Relaxed structures from a DFT study of the aqueous equilibrium [Pt(OH)4(H2O)2] + C3H4N2 ⇌ [Pt(C3H4N2)(OH)4(H2O)] + H2O; ligand, in any protonation state: pyrazole

They can include metastable forms and fragments. Learned potentials proposed many of the starting structures.

A dissolved species (3 C, 10 H, 2 N, 5 O and 1 Pt atoms, singlet), relaxed in B3LYP-D4 in a continuum of water:
21
pbc="F F F"
Pt -0.295 -0.472 1.026
C 1.288 0.66 -2.637
C 0.606 1.857 -2.431
C -0.045 1.704 -1.196
N 0.233 0.492 -0.701
N 1.038 -0.128 -1.576
H 1.924 0.318 -3.45
H 0.583 2.724 -3.087
H -0.687 2.389 -0.646
O -2.02 -1.227 0.065
O -1.409 1.072 1.674
O 0.739 -2.068 0.323
O -0.757 -1.462 2.685
O 1.301 0.264 1.902
H -2.686 -1.48 0.73
H 1.282 -0.119 2.795
H 1.464 -2.228 0.947
H -0.793 1.669 2.127
H -1.293 -0.84 3.204
H 1.34 -1.08 -1.334
H -1.812 -2.047 -0.42

A dissolved species (3 C, 10 H, 2 N, 5 O and 1 Pt atoms, singlet), relaxed in B3LYP-D4 in a continuum of water:
21
pbc="F F F"
Pt 0.258 -0.554 -0.892
C -1.071 0.066 1.777
C -0.96 1.063 2.746
C 0.021 1.939 2.247
N 0.472 1.506 1.061
N -0.199 0.373 0.791
H -1.695 -0.822 1.725
H -1.515 1.138 3.679
H 0.418 2.855 2.683
O 0.806 -1.462 -2.711
O -0.956 -2.063 -0.547
O 1.773 -1.548 -0.017
O -1.188 0.419 -1.898
O 1.604 1.033 -1.196
H 0.08 -2.02 -3.051
H 1.55 -2.073 -2.549
H -1.83 -1.752 -0.838
H 1.376 -2.229 0.547
H -1.662 0.984 -1.269
H 1.411 1.561 -0.348
H 1.307 1.588 -1.941

A dissolved species (3 C, 10 H, 2 N, 5 O and 1 Pt atoms, singlet), relaxed in B3LYP-D4 in a continuum of water:
21
pbc="F F F"
Pt -0.876 0.141 -0.717
C 2.616 -0.71 1.355
C 1.804 -0.716 2.486
C 0.51 -0.437 2.014
N 0.553 -0.274 0.687
N 1.826 -0.441 0.299
H 3.683 -0.875 1.226
H 2.106 -0.898 3.514
H -0.433 -0.347 2.549
O -0.434 2.198 -0.516
O -2.276 0.545 -2.067
O -2.263 0.346 0.731
O -1.241 -1.78 -0.903
O 0.561 0.013 -2.133
H 2.029 -0.355 -0.703
H -0.975 2.571 0.205
H -0.702 2.682 -1.319
H -1.828 0.526 -2.928
H -3.105 0.489 0.272
H -2.003 -1.82 -1.506
H 0.45 -0.857 -2.548

A dissolved species (3 C, 10 H, 2 N, 5 O and 1 Pt atoms, singlet), relaxed in B3LYP-D4 in a continuum of water:
21
pbc="F F F"
Pt 1.217 0.016 0.108
C -2.845 -0.822 -0.001
C -2.931 0.287 -0.838
C -1.616 0.771 -0.947
N -0.802 -0.003 -0.219
N -1.552 -0.961 0.345
H -3.6 -1.513 0.368
H -3.823 0.692 -1.307
H -1.219 1.617 -1.503
O 1.502 -1.307 -1.314
O 1.008 1.402 1.69
O 0.885 -1.453 1.461
O 1.45 1.507 -1.222
O 3.172 0.038 0.467
H -1.078 -1.64 0.95
H 1.566 -0.778 -2.128
H 0.361 2.105 1.496
H 0.679 0.947 2.487
H 1.668 -2.025 1.467
H 2.399 1.712 -1.197
H 3.558 -0.591 -0.165

A dissolved species with 12 outer waters (3 C, 34 H, 2 N, 17 O and 1 Pt atoms, singlet), relaxed in B3LYP-D4 in a continuum of water:
57
pbc="F F F"
Pt 0.234 -0.779 0.988
C 3.783 -1.039 3.168
C 2.991 -1.783 4.039
C 1.727 -1.827 3.434
N 1.768 -1.152 2.277
N 3.015 -0.674 2.127
H 4.831 -0.749 3.211
H 3.287 -2.233 4.983
H 0.804 -2.295 3.765
O 0.816 1.212 1.013
O -1.338 -0.401 -0.19
O -0.935 -0.495 2.605
O -0.221 -2.708 0.959
O 1.434 -1.049 -0.623
H 3.303 -0.162 1.26
H 0.604 1.59 1.915
H 0.383 1.834 0.328
H -1.269 -0.887 -1.034
H -1.867 -0.559 2.319
H -1.091 -2.787 1.382
H 1.636 -1.996 -0.683
O 1.154 2.356 -2.939
H 1.021 1.377 -3.087
H 1.001 2.789 -3.791
O -0.223 -3.7 -1.538
H -0.658 -4.565 -1.525
H -0.252 -3.372 -0.596
O -0.015 1.819 3.46
H -0.464 0.937 3.305
H 0.648 1.654 4.148
O -3.523 -0.995 1.315
H -4.084 -0.198 1.192
H -2.799 -0.873 0.652
O 3.259 2.915 -1.236
H 2.849 3.447 -0.537
H 2.535 2.763 -1.889
O -4.877 1.428 0.73
H -5.665 1.297 0.182
H -4.148 1.634 0.091
O 0.896 -0.3 -3.126
H 0.015 -0.673 -3.31
H 1.069 -0.573 -2.182
O -1.583 -1.744 -2.802
H -1.094 -2.514 -2.402
H -2.451 -2.1 -3.044
O -0.187 2.939 -0.623
H -1.132 2.678 -0.741
H 0.233 2.789 -1.504
O 3.726 0.321 -0.347
H 3.573 1.258 -0.613
H 2.895 -0.158 -0.599
O -2.665 1.808 -0.837
H -2.167 1.002 -0.522
H -2.759 1.634 -1.801
O -2.525 0.975 -3.485
H -2.149 0.099 -3.278
H -3.348 0.784 -3.961
